Compound & Space group & Functional & Result \\
\hline
B4Al4P6SbAs & Imm2 & PET-OMAD-S+D3(BJ) (machine-learned potential) & arithmetic mean of the Voigt and Reuss shear moduli 53.17 GPa; polycrystalline Young's modulus (Hill) 136.7 GPa; highest Γ-point phonon frequency of the simulation cell 664.7 1/cm; E$_{mix}$ (ref. B$_2$Al$_2$P$_3$As and B$_2$Al$_2$P$_3$Sb, both Amm2) 1.771 meV per atom; Poisson's ratio (Voigt–Reuss–Hill average) 0.285; Vickers hardness (empirical model) 8.028 GPa \\
L12 Pd3Au & Pm-3m & PET-MAD-S 1.6 (machine-learned potential) & arithmetic mean of the Voigt and Reuss shear moduli 38.07 GPa; polycrystalline Young's modulus (Hill) 105.7 GPa; ΔH$_{mix}$ from the Fm-3m end members Au and Pd -36.11 meV per atom \\
ordered Zn$_{0.5}$Cd$_{0.5}$S$_{0.25}$Se$_{0.25}$Te$_{0.5}$ & Pm, #6 & Stillinger-Weber (force field) & arithmetic mean of the Voigt and Reuss shear moduli 27.87 GPa; polycrystalline Young's modulus (Hill) 72.55 GPa; highest Γ-point phonon frequency of the simulation cell 398.3 1/cm; E$_{mix}$ (ref. Cd$_4$SSeTe$_2$ and Zn$_4$SSeTe$_2$, both R3m) 12.39 meV per atom; Poisson's ratio (Voigt–Reuss–Hill average) 0.302; polycrystalline P-wave velocity 4.224 km s⁻¹ \\
AgCuNiSn & Pmn2$_1$, #31 & PET-OMat-S (machine-learned potential) & arithmetic mean of the Voigt and Reuss shear moduli 20.50 GPa; polycrystalline Young's modulus (Hill) 57.94 GPa; Poisson's ratio (Voigt–Reuss–Hill average) 0.413; polycrystalline P-wave velocity 3.824 km s⁻¹; polycrystalline transverse sound velocity 1.473 km s⁻¹; Debye temperature from elastic constants 200.2 K \\
PdIrCo3 & P2/m & SevenNet-0 (machine-learned potential) & arithmetic mean of the Voigt and Reuss shear moduli 67.01 GPa; polycrystalline Young's modulus (Hill) 180.4 GPa; highest Γ-point phonon frequency of the simulation cell 272.3 1/cm; E$_{mix}$ (ref. Ir$_2$Co$_3$ and Pd$_2$Co$_3$, both R-3m) 26.02 meV per atom \\
Y2Al2GeSi & Amm2 & SevenNet-0 (machine-learned potential) & arithmetic mean of the Voigt and Reuss shear moduli 28.04 GPa; polycrystalline Young's modulus (Hill) 75.28 GPa \\
ordered Hf$_{0.75}$Zr$_{0.25}$N & C2/m, #12 & PET-OMat-S (machine-learned potential) & arithmetic mean of the Voigt and Reuss shear moduli 134.5 GPa; polycrystalline Young's modulus (Hill) 341.9 GPa; Poisson's ratio (Voigt–Reuss–Hill average) 0.271; polycrystalline P-wave velocity 5.967 km s⁻¹; polycrystalline transverse sound velocity 3.343 km s⁻¹; Debye temperature from elastic constants 486.9 K \\
NiHfO$_3$ & R-3, #148 & DFT-PBE & arithmetic mean of the Voigt and Reuss shear moduli 65.20 GPa; polycrystalline Young's modulus (Hill) 172.2 GPa; elastic modulus C$_{11}$ 272.4 GPa; elastic modulus C$_{12}$ 156.0 GPa; elastic modulus C$_{13}$ 97.69 GPa; elastic modulus C$_{33}$ 218.9 GPa \\
ordered Mg$_{0.75}$Zn$_{0.125}$Cd$_{0.125}$S & P-1, #2 & MACE-MPA-0 (machine-learned potential) & arithmetic mean of the Voigt and Reuss shear moduli 40.13 GPa; polycrystalline Young's modulus (Hill) 101.3 GPa; highest Γ-point phonon frequency of the simulation cell 305.6 1/cm; E$_{mix}$ (ref. Mg$_3$ZnS$_4$ and Mg$_3$CdS$_4$, both C2/m) 3.698 meV per atom; Poisson's ratio (Voigt–Reuss–Hill average) 0.262; polycrystalline P-wave velocity 6.106 km s⁻¹ \\
YPtZn & I4mm, #107 & MACE-MPA-0 (machine-learned potential) & arithmetic mean of the Voigt and Reuss shear moduli 18.96 GPa; polycrystalline Young's modulus (Hill) 53.24 GPa; elastic modulus C$_{11}$ 118.6 GPa; elastic modulus C$_{12}$ 66.69 GPa; elastic modulus C$_{13}$ 80.28 GPa; elastic modulus C$_{33}$ 151.9 GPa \\
ordered Hg$_{0.25}$Zn$_{0.75}$Te$_{0.75}$Se$_{0.25}$ & Cm, #8 & Stillinger-Weber (force field) & arithmetic mean of the Voigt and Reuss shear moduli 21.40 GPa; polycrystalline Young's modulus (Hill) 56.96 GPa; highest Γ-point phonon frequency of the simulation cell 297.5 1/cm; E$_{mix}$ (ref. HgZn$_3$Se$_4$ and HgZn$_3$Te$_4$, both Cm) 12.07 meV per atom; Poisson's ratio (Voigt–Reuss–Hill average) 0.331; polycrystalline P-wave velocity 3.656 km s⁻¹ \\
FeCo$_3$Ni$_4$B$_4$ & Amm2, #38 & PET-OMat-S (machine-learned potential) & arithmetic mean of the Voigt and Reuss shear moduli 110.2 GPa; polycrystalline Young's modulus (Hill) 288.9 GPa; highest Γ-point phonon frequency of the simulation cell 542.0 1/cm; E$_{mix}$ (ref. FeNiB and CoNiB, both Fmmm) -1.949 meV per atom; Poisson's ratio (Voigt–Reuss–Hill average) 0.310; polycrystalline P-wave velocity 7.024 km s⁻¹ \\
ordered Ta$_{0.2}$Nb$_{0.8}$Ru & C2/m, #12 & SevenNet-0 (machine-learned potential) & arithmetic mean of the Voigt and Reuss shear moduli 12.75 GPa; polycrystalline Young's modulus (Hill) 37.47 GPa; Poisson's ratio (Voigt–Reuss–Hill average) 0.470; polycrystalline P-wave velocity 4.550 km s⁻¹; polycrystalline transverse sound velocity 1.085 km s⁻¹; Debye temperature from elastic constants 145.7 K \\
CdNiS2 & P3m1 & PET-OMat-S (machine-learned potential) & arithmetic mean of the Voigt and Reuss shear moduli 15.80 GPa; polycrystalline Young's modulus (Hill) 43.82 GPa; elastic modulus C$_{11}$ 85.14 GPa; elastic modulus C$_{12}$ 54.14 GPa; elastic modulus C$_{13}$ 45.61 GPa; elastic modulus C$_{33}$ 123.2 GPa \\
W$_2$MoS$_5$Se & Cm, #8 & MACE-MPA-0+D3(BJ) (machine-learned potential) & arithmetic mean of the Voigt and Reuss shear moduli 47.38 GPa; polycrystalline Young's modulus (Hill) 116.0 GPa; Poisson's ratio (Voigt–Reuss–Hill average) 0.224 \\
ordered Ga$_{1.5}$Al$_{0.5}$O$_3$ & R3, #146 & SevenNet-0 (machine-learned potential) & arithmetic mean of the Voigt and Reuss shear moduli 85.36 GPa; polycrystalline Young's modulus (Hill) 225.0 GPa; elastic modulus C$_{11}$ 355.2 GPa; elastic modulus C$_{12}$ 167.2 GPa; elastic modulus C$_{13}$ 120.8 GPa; elastic modulus C$_{33}$ 333.1 GPa \\
Ti3Cr2N5 & C2/m & PET-OMat-S (machine-learned potential) & arithmetic mean of the Voigt and Reuss shear moduli 130.3 GPa; polycrystalline Young's modulus (Hill) 330.6 GPa; Poisson's ratio (Voigt–Reuss–Hill average) 0.269; polycrystalline P-wave velocity 8.508 km s⁻¹; polycrystalline transverse sound velocity 4.785 km s⁻¹; Debye temperature from elastic constants 754.6 K \\
PtNiGe & Pmmn, #59 & MACE-MPA-0 (machine-learned potential) & arithmetic mean of the Voigt and Reuss shear moduli 49.96 GPa; polycrystalline Young's modulus (Hill) 136.9 GPa; Poisson's ratio (Voigt–Reuss–Hill average) 0.371; polycrystalline P-wave velocity 4.371 km s⁻¹; polycrystalline transverse sound velocity 1.982 km s⁻¹; Debye temperature from elastic constants 274.7 K \\
Co2Cu3 & Immm & PET-OMat-S (machine-learned potential) & arithmetic mean of the Voigt and Reuss shear moduli 60.83 GPa; polycrystalline Young's modulus (Hill) 162.1 GPa \\
YSc$_2$In$_3$AlGaN$_8$ & Cm, #8 & PET-OMAD-S (machine-learned potential) & arithmetic mean of the Voigt and Reuss shear moduli 101.3 GPa; polycrystalline Young's modulus (Hill) 256.7 GPa; highest Γ-point phonon frequency of the simulation cell 651.0 1/cm; Poisson's ratio (Voigt–Reuss–Hill average) 0.267; polycrystalline P-wave velocity 6.953 km s⁻¹; polycrystalline transverse sound velocity 3.919 km s⁻¹ \\
ordered HfSe$_{1.75}$Te$_{0.25}$ & Pm, #6 & SevenNet-0+D3(BJ) (machine-learned potential) & arithmetic mean of the Voigt and Reuss shear moduli 19.10 GPa; polycrystalline Young's modulus (Hill) 49.12 GPa; Poisson's ratio (Voigt–Reuss–Hill average) 0.286 \\
ordered Hf$_{0.5}$Ti$_{0.5}$N & C2/m, #12 & PET-OMAD-S (machine-learned potential) & arithmetic mean of the Voigt and Reuss shear moduli 152.5 GPa; polycrystalline Young's modulus (Hill) 382.9 GPa; Poisson's ratio (Voigt–Reuss–Hill average) 0.255 \\
ordered ZnSe$_{0.5}$S$_{0.5}$ & P-4m2, #115 & DFT-PBEsol & arithmetic mean of the Voigt and Reuss shear moduli 30.91 GPa; polycrystalline Young's modulus (Hill) 81.05 GPa; elastic modulus C$_{11}$ 121.9 GPa; elastic modulus C$_{12}$ 34.22 GPa; elastic modulus C$_{13}$ 58.60 GPa; elastic modulus C$_{33}$ 97.52 GPa \\
ordered Mg$_{0.5}$Cd$_{1.5}$Sn$_{0.5}$Si$_{0.5}$O$_4$ & R3m, #160 & SevenNet-0 (machine-learned potential) & arithmetic mean of the Voigt and Reuss shear moduli 34.03 GPa; polycrystalline Young's modulus (Hill) 93.81 GPa; highest Γ-point phonon frequency of the simulation cell 739.4 1/cm; E$_{mix}$ (ref. Mg$_4$SnSiO$_8$ and Cd$_4$SnSiO$_8$, both F-43m) 21.23 meV per atom \\